[hybrid DFT (HSE06)] Ba2CaMg3 (P4/mmm, #123), v_{Ba}^0, 24 atoms per supercell, pure elements as reference (remark: doubtful: it includes the strain energy of another functional's geometry): formation enthalpy = 1.38 eV
[optB88-vdW] Ti3S4Se2 (P3m1, #156), v_{S}^0 (site 4 of 4), 36 atoms per supercell, pure elements as reference (remark: doubtful: it includes the strain energy of another functional's geometry): formation enthalpy = 3.26 eV
[DFT-PBEsol] HgZn3Se3Te (P3m1, #156), O_{i}^0, 32 atoms per supercell, pure elements as reference: formation enthalpy = -0.05 eV
[DFT-PBEsol] Fr2PdBr6 (Fm-3m, #225), v_{Fr}^0, 36 atoms per supercell, pure elements as reference: formation enthalpy = 4.85 eV